Relaxed structures from a DFT study of Ni on Sn's site in SnO2 (P42/mnm)

They can include metastable forms and reference structures, such as a clean host or a free molecule. Learned potentials proposed many of the starting structures, and made any amorphous part.

A periodic cell (NiO80Sn39, charge -1, net moment 3 μB), relaxed in HSE06:
120
Lattice="9.5191 -4.7596 -6.4013 -4.7596 -9.5191 6.4013 -9.5191 4.7596 -6.4013" pbc="T T T"
O 0.906 -0.91 -11.236
Sn 0 0 -9.654
O 1.444 -3.305 -9.602
O -1.462 -1.454 -9.591
O -3.297 1.46 -9.599
O -3.835 -5.678 -8.001
O -0.935 -3.842 -7.999
O 3.823 -3.836 -8.001
Sn -2.391 -2.373 -8.005
Sn 2.362 -2.378 -8.003
O -3.853 -0.913 -7.996
O 0.914 -0.919 -8.011
O -5.699 0.939 -8.007
O -3.34 -8.105 -6.401
O -1.469 -6.24 -6.401
O 3.301 -6.215 -6.401
Sn -4.761 -4.762 -6.401
Sn -0.019 -4.77 -6.401
Sn 4.759 -4.748 -6.401
O -3.308 -3.298 -6.401
O 1.442 -3.304 -6.401
O 6.197 -3.284 -6.401
O -1.466 -1.457 -6.401
O -6.228 -1.448 -6.401
Sn -4.78 0.027 -6.401
Sn 0 0 -6.401
O -8.05 1.433 -6.401
O -3.296 1.463 -6.401
O -5.665 -8.61 -4.835
O -0.917 -8.611 -4.799
O 3.842 -8.595 -4.804
Sn -7.1 -7.172 -4.807
Sn -2.413 -7.183 -4.817
Sn 2.38 -7.139 -4.802
Sn 7.173 -7.096 -4.817
O -3.835 -5.678 -4.801
O 0.917 -5.684 -4.804
O 5.676 -5.667 -4.798
O -5.671 -3.826 -4.797
O -0.935 -3.842 -4.804
O 3.823 -3.836 -4.801
Sn -7.139 -2.38 -4.8
Sn -2.391 -2.373 -4.798
Sn 2.362 -2.378 -4.799
O -8.608 -0.934 -4.797
O -3.853 -0.913 -4.806
O 0.914 -0.919 -4.792
O -5.699 0.939 -4.796
Sn -7.179 2.412 -4.807
O -1.462 -10.979 -3.198
Sn 0.008 -9.535 -3.198
Sn 4.774 -9.512 -3.203
O -3.297 -8.065 -3.19
O 1.462 -8.066 -3.202
O 6.223 -8.047 -3.216
O -6.203 -6.214 -3.2
O -1.463 -6.232 -3.216
O 3.297 -6.213 -3.202
Sn -9.511 -4.775 -3.204
Sn -4.745 -4.753 -3.198
Sn -0.014 -4.766 -3.203
Sn 4.751 -4.744 -3.198
O -8.057 -3.306 -3.199
O -3.296 -3.287 -3.185
O 1.444 -3.305 -3.201
O -10.983 -1.472 -3.185
O -6.222 -1.453 -3.199
O -1.462 -1.454 -3.211
Sn -9.533 -0.007 -3.198
Sn -4.768 0.016 -3.204
O -3.298 1.46 -3.204
Sn 0 0 -3.149
Sn 2.419 -11.932 -1.594
O 0.939 -10.458 -1.605
O -5.673 -8.6 -1.61
O -0.906 -8.606 -1.595
O 3.849 -8.585 -1.604
Sn -7.122 -7.142 -1.602
Sn -2.368 -7.146 -1.603
Sn 2.38 -7.139 -1.601
O -8.582 -5.683 -1.6
O -3.824 -5.677 -1.597
O 0.911 -5.694 -1.604
O -10.436 -3.852 -1.603
O -5.677 -3.835 -1.598
O -0.924 -3.841 -1.6
Sn -11.932 -2.423 -1.584
Sn -7.139 -2.38 -1.599
Sn -2.346 -2.336 -1.584
Sn 2.341 -2.347 -1.594
O -8.602 -0.924 -1.597
O -3.843 -0.908 -1.603
O 0.905 -0.91 -1.567
O -1.463 -10.982 0
O 3.291 -10.952 0
Sn 0.02 -9.547 0
O -3.293 -8.062 0
O 1.468 -8.071 0
O -10.957 -6.236 0
O -6.201 -6.215 0
O -1.452 -6.221 0
Sn -9.519 -4.771 0
Sn 0.001 -4.757 0
Sn -4.741 -4.749 0
O -8.061 -3.304 0
O -3.29 -3.279 0
O -1.419 -1.414 0
Ni 0 0 0
O 0.939 -10.458 1.606
O -5.674 -8.6 1.609
O -0.906 -8.606 1.595
Sn -7.122 -7.141 1.602
Sn -2.368 -7.146 1.603
O -8.582 -5.683 1.6
O -3.824 -5.677 1.597
O -0.924 -3.841 1.6
O -1.462 -10.979 3.198
O -3.297 -8.065 3.19
O -6.203 -6.214 3.2
O -5.665 -8.609 4.834

A periodic cell (NiO80Sn39, charge +1, net moment 1 μB), relaxed in HSE06:
120
Lattice="9.5191 -4.7596 -6.4013 -4.7596 -9.5191 6.4013 -9.5191 4.7596 -6.4013" pbc="T T T"
O 0.891 -0.847 -11.344
O 1.419 -3.26 -9.625
O -1.462 -1.456 -9.613
O -3.261 1.427 -9.626
O -3.845 -5.697 -7.993
O -0.935 -3.84 -7.997
O 3.827 -3.836 -8.013
Sn -2.379 -2.365 -7.984
Sn 2.36 -2.37 -8.006
O -3.84 -0.914 -8.001
O 0.906 -0.914 -8.027
O -5.683 0.94 -8.01
Ni -4.682 -9.439 -6.401
O -3.374 -8.138 -6.401
O -1.499 -6.262 -6.401
O 3.304 -6.216 -6.401
Sn -4.76 -4.756 -6.401
Sn -0.016 -4.77 -6.401
Sn 4.733 -4.742 -6.401
O -3.304 -3.296 -6.401
O 1.444 -3.3 -6.401
O 6.203 -3.304 -6.401
O -6.229 -1.447 -6.401
O -1.452 -1.447 -6.401
Sn -4.774 0.016 -6.401
O -8.06 1.451 -6.401
O -3.294 1.452 -6.401
O -5.61 -8.625 -4.943
O -0.923 -8.605 -4.805
O 3.86 -8.589 -4.803
Sn -7.121 -7.153 -4.824
Sn -2.405 -7.171 -4.796
Sn 2.378 -7.138 -4.8
O -3.845 -5.697 -4.809
O 0.914 -5.677 -4.802
O 5.713 -5.67 -4.822
O -5.682 -3.839 -4.799
O -0.935 -3.84 -4.805
O 3.827 -3.836 -4.79
Sn -7.14 -2.379 -4.8
Sn -2.379 -2.365 -4.818
Sn 2.36 -2.37 -4.796
O -8.608 -0.915 -4.791
O -3.84 -0.914 -4.802
O 0.906 -0.914 -4.776
O -5.683 0.939 -4.793
Sn -7.153 2.406 -4.821
Sn 7.097 -7.17 -4.736
Sn -4.761 -9.516 -3.258
O -1.493 -10.955 -3.215
Sn 0.001 -9.523 -3.199
Sn 4.751 -9.537 -3.192
O -3.31 -8.064 -3.196
O 1.463 -8.062 -3.203
O 6.205 -8.07 -3.165
O -6.195 -6.255 -3.215
O -1.47 -6.213 -3.204
O 3.308 -6.215 -3.205
Sn -9.518 -4.763 -3.202
Sn -4.768 -4.777 -3.209
Sn -0.011 -4.753 -3.203
Sn 4.76 -4.752 -3.198
O -8.056 -3.303 -3.199
O -3.314 -3.31 -3.236
O 1.419 -3.26 -3.178
O -10.989 -1.454 -3.198
O -6.212 -1.456 -3.196
O -1.462 -1.456 -3.19
Sn -9.531 0.006 -3.199
Sn -4.76 0.008 -3.203
O -3.261 1.427 -3.176
Sn -2.421 -2.409 -1.665
Sn 2.398 -11.913 -1.577
O 0.919 -10.458 -1.606
O -5.677 -8.607 -1.626
O -0.918 -8.6 -1.599
O 3.837 -8.599 -1.602
Sn -7.133 -7.154 -1.604
Sn -2.372 -7.141 -1.599
Sn 2.379 -7.139 -1.601
O -8.585 -5.688 -1.609
O -3.816 -5.656 -1.596
O 0.912 -5.674 -1.61
O -10.442 -3.845 -1.596
O -5.66 -3.829 -1.598
O -0.922 -3.794 -1.579
Sn -11.924 -2.412 -1.605
Sn -7.141 -2.378 -1.602
Sn 2.366 -2.354 -1.58
O -8.605 -0.918 -1.599
O -3.806 -0.91 -1.579
O 0.891 -0.847 -1.459
O -1.471 -10.977 0
O 3.28 -10.948 0
Sn -4.754 -9.509 0
Sn 0.007 -9.532 0
O -3.303 -8.051 0
O 1.455 -8.056 0
O -10.947 -6.233 0
O -6.206 -6.229 0
O -1.456 -6.209 0
Sn -9.505 -4.766 0
Sn -4.759 -4.764 0
Sn 0.009 -4.769 0
O -8.052 -3.304 0
O -3.25 -3.239 0
O -1.292 -1.285 0.001
O 0.919 -10.459 1.606
O -5.677 -8.607 1.626
O -0.918 -8.599 1.599
Sn -7.133 -7.154 1.604
Sn -2.372 -7.141 1.599
O -8.585 -5.688 1.609
O -3.816 -5.656 1.596
O -0.923 -3.795 1.579
O -1.494 -10.954 3.214
O -3.31 -8.064 3.196
O -6.195 -6.255 3.215
Sn -4.761 -9.516 3.258
O -5.61 -8.625 4.943

A periodic cell (NiO80Sn39), relaxed in HSE06:
120
Lattice="9.5191 -4.7596 -6.4013 -4.7596 -9.5191 6.4013 -9.5191 4.7596 -6.4013" pbc="T T T"
O 0.872 -0.871 -11.336
O 1.421 -3.273 -9.621
O -1.448 -1.442 -9.598
O -3.261 1.441 -9.618
O -3.835 -5.683 -7.998
O -0.94 -3.846 -7.998
O 3.823 -3.828 -8.01
Sn -2.387 -2.37 -8.003
Sn 2.357 -2.375 -8.007
O -3.843 -0.909 -8
O 0.911 -0.914 -8.024
O -5.683 0.946 -8.011
O -3.395 -8.153 -6.402
O -1.497 -6.269 -6.402
O 3.299 -6.211 -6.402
Sn -4.756 -4.753 -6.402
Sn -0.024 -4.774 -6.402
Sn 4.75 -4.743 -6.402
O -3.304 -3.293 -6.402
O 1.437 -3.301 -6.402
O 6.194 -3.279 -6.402
O -1.459 -1.453 -6.402
O -6.225 -1.444 -6.402
Sn -4.77 0.026 -6.402
O -8.046 1.431 -6.402
O -3.286 1.464 -6.402
O -5.63 -8.642 -4.934
O -0.925 -8.613 -4.807
O 3.85 -8.592 -4.804
Sn -7.108 -7.159 -4.822
Sn -2.424 -7.192 -4.813
Sn 2.381 -7.137 -4.801
Sn 7.185 -7.082 -4.813
O -3.835 -5.683 -4.807
O 0.911 -5.681 -4.804
O 5.687 -5.66 -4.807
O -5.668 -3.825 -4.796
O -0.94 -3.846 -4.807
O 3.824 -3.828 -4.795
Sn -7.139 -2.377 -4.801
Sn -2.387 -2.37 -4.802
Sn 2.357 -2.375 -4.798
O -8.609 -0.929 -4.796
O -3.843 -0.909 -4.805
O 0.911 -0.915 -4.78
O -5.684 0.945 -4.793
Sn -7.169 2.405 -4.822
Sn -4.759 -9.516 -3.26
O -1.497 -10.955 -3.217
Sn 0.002 -9.526 -3.201
Sn 4.783 -9.507 -3.202
O -3.31 -8.072 -3.197
O 1.462 -8.064 -3.204
O 6.233 -8.037 -3.217
O -6.178 -6.241 -3.22
O -1.472 -6.236 -3.217
O 3.299 -6.209 -3.204
Sn -9.517 -4.766 -3.202
Sn -0.021 -4.766 -3.202
Sn -4.736 -4.747 -3.202
Sn 4.759 -4.748 -3.201
O -8.057 -3.304 -3.199
O -3.286 -3.278 -3.186
O 1.421 -3.273 -3.183
O -10.991 -1.477 -3.186
O -6.22 -1.45 -3.199
O -1.448 -1.442 -3.207
Sn -9.54 -0.007 -3.202
Sn -4.76 0.012 -3.203
O -3.261 1.441 -3.186
Sn 2.411 -11.919 -1.582
O 0.926 -10.459 -1.61
O -5.669 -8.599 -1.623
O -0.915 -8.605 -1.599
O 3.852 -8.585 -1.607
Sn -7.115 -7.139 -1.606
Sn -2.371 -7.144 -1.602
Sn 2.381 -7.137 -1.602
O -8.581 -5.686 -1.609
O -3.818 -5.667 -1.597
O 0.91 -5.688 -1.607
O -10.444 -3.853 -1.596
O -5.669 -3.833 -1.599
O -0.923 -3.83 -1.596
Sn -11.943 -2.432 -1.591
Sn -7.138 -2.377 -1.602
Sn 2.351 -2.355 -1.582
Sn -2.334 -2.322 -1.591
O -8.608 -0.921 -1.599
O -3.832 -0.9 -1.596
O 0.872 -0.872 -1.469
O -1.472 -10.978 -0.001
O 3.288 -10.945 -0.001
Sn -4.759 -9.516 -0.001
Sn 0.012 -9.54 -0.001
O -3.298 -8.06 -0.001
O 1.467 -8.07 -0.001
O -10.952 -6.235 -0.001
O -6.194 -6.212 -0.001
O -1.454 -6.221 -0.001
Sn -9.508 -4.77 -0.001
Sn -0.001 -4.761 -0.001
Sn -4.733 -4.739 -0.001
O -8.057 -3.303 -0.001
O -3.26 -3.245 -0.001
O -1.363 -1.36 -0.001
O 0.925 -10.459 1.608
O -5.669 -8.599 1.621
O -0.915 -8.604 1.596
Sn -7.115 -7.139 1.604
Sn -2.371 -7.144 1.6
O -8.581 -5.686 1.607
O -3.818 -5.667 1.595
O -0.923 -3.83 1.594
O -1.497 -10.954 3.215
O -3.31 -8.072 3.195
O -6.178 -6.241 3.218
Sn -4.759 -9.516 3.258
O -5.63 -8.643 4.932
Ni -4.759 -9.517 6.4

A periodic cell (NiO80Sn39, net moment 2 μB), relaxed in HSE06:
120
Lattice="9.5191 -4.7596 -6.4013 -4.7596 -9.5191 6.4013 -9.5191 4.7596 -6.4013" pbc="T T T"
O 0.898 -0.906 -11.261
O 1.457 -3.285 -9.602
O -1.466 -1.462 -9.603
O -3.297 1.455 -9.604
O -3.835 -5.712 -7.984
O -0.935 -3.847 -8.001
O 3.825 -3.833 -8.004
Sn -2.387 -2.37 -8.003
Sn 2.378 -2.361 -8.005
O -3.85 -0.916 -7.999
O 0.92 -0.91 -8.02
O -5.695 0.941 -8.006
O -3.348 -8.116 -6.402
O -1.468 -6.235 -6.402
O 3.296 -6.215 -6.402
Sn 4.752 -4.752 -6.402
Sn -4.77 -4.749 -6.402
Sn 0.005 -4.746 -6.402
O -3.304 -3.304 -6.402
O 1.452 -3.286 -6.402
O 6.197 -3.294 -6.402
O -6.216 -1.46 -6.402
O -1.46 -1.46 -6.402
Sn -4.779 0.022 -6.402
Sn -0.001 -0.004 -6.402
O -8.048 1.444 -6.402
O -3.298 1.461 -6.402
O -5.665 -8.623 -4.86
O -0.937 -8.6 -4.817
O 3.838 -8.602 -4.801
Sn -7.108 -7.176 -4.812
Sn 2.382 -7.138 -4.801
Sn 7.13 -7.137 -4.794
O -3.835 -5.712 -4.821
O 0.912 -5.683 -4.803
O 5.67 -5.68 -4.8
O -5.674 -3.84 -4.794
O -0.935 -3.847 -4.804
O 3.825 -3.833 -4.801
Sn -7.139 -2.377 -4.801
Sn -2.387 -2.37 -4.802
Sn 2.378 -2.361 -4.8
O -8.594 -0.917 -4.802
O -3.85 -0.916 -4.806
O 0.92 -0.91 -4.785
O -5.695 0.941 -4.799
Sn -7.168 2.416 -4.814
Sn -2.328 -7.1 -4.75
Sn -4.754 -9.516 -3.261
O -1.463 -10.963 -3.208
Sn 0.01 -9.531 -3.196
Sn 4.76 -9.531 -3.204
O 1.454 -8.059 -3.204
O 6.215 -8.074 -3.195
O -3.28 -8.049 -3.206
O -6.202 -6.232 -3.207
O -1.435 -6.199 -3.17
O 3.297 -6.214 -3.202
Sn -9.509 -4.771 -3.207
Sn -4.759 -4.772 -3.2
Sn 0.016 -4.736 -3.196
Sn 4.75 -4.745 -3.198
O -8.065 -3.299 -3.199
O -3.304 -3.315 -3.208
O 1.456 -3.285 -3.202
O -6.222 -1.455 -3.201
O -1.465 -1.462 -3.202
O -10.955 -1.439 -3.233
Sn -9.504 0.024 -3.207
Sn -4.769 0.014 -3.206
O -3.297 1.455 -3.201
Sn -11.847 -2.34 -1.653
Sn 2.411 -11.936 -1.591
O 0.94 -10.456 -1.606
O -5.668 -8.603 -1.618
O -0.906 -8.601 -1.597
O 3.845 -8.599 -1.609
Sn -7.126 -7.152 -1.605
Sn -2.373 -7.15 -1.588
Sn 2.38 -7.137 -1.602
O -8.582 -5.677 -1.607
O -3.83 -5.685 -1.6
O 0.926 -5.677 -1.601
O -10.456 -3.841 -1.586
O -5.682 -3.842 -1.602
O -0.919 -3.827 -1.596
Sn -7.137 -2.378 -1.602
Sn -2.389 -2.377 -1.609
Sn 2.351 -2.343 -1.589
O -8.608 -0.923 -1.6
O -3.849 -0.92 -1.603
O 0.898 -0.906 -1.543
O -1.456 -10.97 -0.001
O 3.301 -10.964 -0.001
Sn 0.027 -9.539 -0.001
O -3.299 -8.067 -0.001
O 1.471 -8.066 -0.001
O -10.956 -6.214 -0.001
O -6.211 -6.223 -0.001
O -1.452 -6.218 -0.001
Sn -9.496 -4.774 -0.001
Sn -4.757 -4.762 -0.001
Sn 0.005 -4.754 -0.001
O -8.062 -3.299 -0.001
O -3.303 -3.299 -0.001
O -1.469 -1.456 -0.001
Ni -0.154 -0.154 -0.001
O 0.94 -10.456 1.604
O -5.669 -8.603 1.616
O -0.906 -8.601 1.595
Sn -7.126 -7.152 1.603
Sn -2.373 -7.15 1.587
O -8.582 -5.677 1.605
O -3.83 -5.685 1.598
O -0.919 -3.827 1.594
O -1.463 -10.963 3.206
O -3.28 -8.049 3.204
O -6.202 -6.232 3.204
Sn -4.755 -9.516 3.26
O -5.666 -8.623 4.857

A periodic cell (NiO80Sn39, charge -1, net moment 1 μB), relaxed in HSE06:
120
Lattice="9.5191 -4.7596 -6.4013 -4.7596 -9.5191 6.4013 -9.5191 4.7596 -6.4013" pbc="T T T"
O 0.884 -0.888 -11.309
Sn 0.001 -0.001 -9.676
O 1.432 -3.282 -9.617
O -1.463 -1.449 -9.607
O -3.278 1.442 -9.615
O -3.825 -5.663 -8.004
O -0.925 -3.828 -8.006
O 3.818 -3.827 -8.006
Sn -2.385 -2.367 -8.011
Sn 2.362 -2.369 -8.01
O -3.85 -0.91 -7.999
O 0.912 -0.916 -8.025
O -5.694 0.946 -8.009
O -3.283 -8.053 -6.402
O -1.434 -6.209 -6.402
O 3.297 -6.216 -6.402
Sn -4.749 -4.758 -6.402
Sn -0.006 -4.754 -6.402
Sn 4.752 -4.75 -6.402
O -3.301 -3.287 -6.402
O 1.444 -3.289 -6.402
O 6.191 -3.284 -6.402
O -1.462 -1.45 -6.402
O -6.225 -1.448 -6.402
Sn -4.778 0.026 -6.402
Sn 0 0 -6.402
O -8.05 1.427 -6.402
O -3.29 1.455 -6.403
O -5.641 -8.633 -4.91
O -0.895 -8.606 -4.799
O 3.828 -8.611 -4.799
Sn -7.096 -7.177 -4.821
Sn -2.394 -7.169 -4.829
Sn 2.38 -7.14 -4.8
Sn 7.155 -7.11 -4.829
O -3.824 -5.663 -4.8
O 0.933 -5.668 -4.798
O 5.656 -5.673 -4.799
O -5.673 -3.827 -4.801
O -0.925 -3.828 -4.799
O 3.818 -3.827 -4.799
Sn -7.139 -2.38 -4.803
Sn -2.385 -2.367 -4.794
Sn 2.362 -2.369 -4.794
O -8.605 -0.933 -4.801
O -3.85 -0.91 -4.806
O 0.911 -0.915 -4.779
O -5.694 0.945 -4.796
Sn -7.182 2.416 -4.82
O -1.48 -10.963 -3.213
Sn 0.011 -9.533 -3.2
Sn 4.774 -9.514 -3.201
O -3.296 -8.071 -3.206
O 1.464 -8.066 -3.2
O 6.22 -8.044 -3.217
O -6.19 -6.239 -3.216
O -1.459 -6.235 -3.217
O 3.297 -6.213 -3.2
Sn -9.508 -4.773 -3.204
Sn -4.745 -4.755 -3.202
Sn -0.014 -4.765 -3.201
Sn 4.749 -4.746 -3.2
O -8.055 -3.306 -3.203
O -3.299 -3.284 -3.186
O 1.432 -3.281 -3.187
O -10.978 -1.476 -3.186
O -6.223 -1.454 -3.203
O -1.463 -1.449 -3.197
Sn -9.532 -0.005 -3.202
Sn -4.77 0.013 -3.204
O -3.279 1.443 -3.19
Sn 0 0 -3.129
Sn 2.423 -11.936 -1.583
O 0.935 -10.465 -1.608
O -5.67 -8.604 -1.625
O -0.909 -8.609 -1.597
O 3.846 -8.587 -1.603
Sn -7.12 -7.151 -1.609
Sn -2.374 -7.152 -1.609
Sn 2.38 -7.14 -1.6
O -8.577 -5.693 -1.604
O -3.834 -5.692 -1.604
O 0.914 -5.692 -1.603
O -5.691 -3.851 -1.605
O -0.934 -3.857 -1.603
O -10.414 -3.846 -1.605
Sn -11.914 -2.41 -1.575
Sn -7.139 -2.38 -1.603
Sn -2.364 -2.35 -1.575
Sn 2.337 -2.343 -1.582
O -8.587 -0.909 -1.605
O -3.863 -0.914 -1.605
O 0.882 -0.887 -1.493
O -1.469 -10.974 -0.001
O 3.291 -10.947 -0.001
Sn 0.019 -9.546 -0.001
O -3.297 -8.069 -0.001
O 1.466 -8.072 -0.001
O -10.95 -6.236 -0.001
O -6.202 -6.231 -0.001
O -1.458 -6.232 -0.001
Sn -9.511 -4.769 -0.001
Sn -4.753 -4.765 -0.001
Sn -0.009 -4.762 -0.001
O -8.056 -3.304 -0.001
O -3.325 -3.31 -0.001
O -1.476 -1.467 -0.001
Ni 0 0 -0.001
O 0.935 -10.465 1.606
O -5.67 -8.604 1.622
O -0.909 -8.609 1.595
Sn -7.121 -7.15 1.606
Sn -2.374 -7.152 1.607
O -8.577 -5.692 1.602
O -3.834 -5.692 1.602
O -0.934 -3.857 1.601
O -1.481 -10.962 3.212
O -3.296 -8.071 3.204
O -6.191 -6.238 3.213
O -5.643 -8.631 4.905

A periodic cell (NiO80Sn39, charge -2, net moment 2 μB), relaxed in HSE06:
120
Lattice="9.5191 -4.7596 -6.4013 -4.7596 -9.5191 6.4013 -9.5191 4.7596 -6.4013" pbc="T T T"
O 0.929 -0.934 -11.177
Sn 0 0 -9.663
O 1.462 -3.327 -9.591
O -1.473 -1.46 -9.589
O -3.322 1.475 -9.589
O -3.831 -5.664 -8.009
O -0.928 -3.834 -8.002
O 3.82 -3.838 -7.996
Sn -2.393 -2.373 -8.009
Sn 2.365 -2.375 -8.005
O -3.86 -0.914 -7.996
O 0.916 -0.92 -8.005
O -5.708 0.936 -8.005
O -3.283 -8.052 -6.402
O -1.441 -6.211 -6.402
O 3.302 -6.216 -6.402
Sn -4.759 -4.769 -6.402
Sn -0.011 -4.761 -6.402
Sn 4.768 -4.751 -6.402
O -3.308 -3.298 -6.402
O 1.446 -3.301 -6.402
O 6.193 -3.279 -6.402
O -1.471 -1.457 -6.402
O -6.228 -1.449 -6.402
Sn -4.785 0.03 -6.402
Sn 0 0 -6.402
O -8.048 1.428 -6.402
O -3.301 1.462 -6.402
O -5.687 -8.586 -4.776
O -0.9 -8.607 -4.791
O 3.834 -8.597 -4.805
Sn -7.093 -7.179 -4.803
Sn -2.405 -7.177 -4.826
Sn 2.38 -7.14 -4.804
Sn 7.166 -7.102 -4.826
O -3.831 -5.664 -4.795
O 0.926 -5.682 -4.804
O 5.66 -5.673 -4.791
O -5.671 -3.822 -4.801
O -0.928 -3.834 -4.802
O 3.82 -3.838 -4.809
Sn -7.139 -2.38 -4.802
Sn -2.393 -2.373 -4.796
Sn 2.365 -2.375 -4.8
O -8.607 -0.938 -4.801
O -3.86 -0.914 -4.809
O 0.916 -0.92 -4.8
O -5.708 0.936 -4.8
Sn -7.185 2.419 -4.803
O -1.436 -10.995 -3.188
Sn 0.016 -9.541 -3.198
Sn 4.769 -9.513 -3.206
O -3.286 -8.06 -3.188
O 1.465 -8.066 -3.202
O 6.216 -8.049 -3.219
O -6.22 -6.193 -3.19
O -1.456 -6.23 -3.219
O 3.295 -6.213 -3.202
Sn -9.503 -4.781 -3.205
Sn -4.75 -4.753 -3.197
Sn -0.009 -4.767 -3.206
Sn 4.745 -4.739 -3.198
O -8.054 -3.307 -3.202
O -3.303 -3.29 -3.184
O 1.462 -3.327 -3.213
O -10.975 -1.47 -3.184
O -6.224 -1.453 -3.202
O -1.473 -1.46 -3.216
Sn -9.528 -0.007 -3.197
Sn -4.775 0.021 -3.205
O -3.322 1.475 -3.215
Sn 0 0 -3.142
Sn 2.426 -11.939 -1.601
O 0.949 -10.455 -1.604
O -5.674 -8.6 -1.604
O -0.899 -8.606 -1.595
O 3.848 -8.582 -1.602
Sn -7.124 -7.145 -1.603
Sn -2.366 -7.147 -1.607
Sn 2.38 -7.139 -1.602
O -8.579 -5.681 -1.595
O -3.83 -5.686 -1.601
O 0.912 -5.698 -1.602
O -0.928 -3.855 -1.608
O -10.419 -3.847 -1.612
O -5.685 -3.838 -1.599
Sn -11.924 -2.417 -1.578
Sn -7.139 -2.38 -1.6
Sn -2.353 -2.342 -1.578
Sn 2.334 -2.341 -1.601
O -8.593 -0.922 -1.599
O -3.859 -0.913 -1.612
O 0.928 -0.934 -1.628
O -1.458 -10.981 -0.001
O 3.289 -10.948 -0.001
Sn 0.026 -9.549 -0.001
O -3.288 -8.063 -0.001
O 1.469 -8.071 -0.001
O -10.952 -6.24 -0.001
O -6.205 -6.218 -0.001
O -1.451 -6.222 -0.001
Sn -9.526 -4.769 -0.001
Sn -4.748 -4.759 -0.001
Sn 0 -4.75 -0.001
O -8.061 -3.303 -0.001
O -3.318 -3.308 -0.001
O -1.476 -1.468 -0.001
Ni 0 0 -0.001
O 0.949 -10.455 1.602
O -5.675 -8.6 1.602
O -0.899 -8.606 1.593
Sn -7.124 -7.145 1.601
Sn -2.366 -7.147 1.605
O -8.579 -5.681 1.593
O -3.831 -5.686 1.599
O -0.928 -3.855 1.606
O -1.437 -10.994 3.186
O -3.286 -8.059 3.186
O -6.221 -6.193 3.188
O -5.687 -8.586 4.773
